| Compound | Space group | Method | Remark | Formation energy [eV per atom] |
|---|---|---|---|---|
| Ni3Cu3Al2 | R-3m | DFT-LDA | doubtful: it includes the strain energy of another functional's geometry | -0.28 |
| Li2Fe2SeO6 | C2/m | PBE+U | - | -1.64 |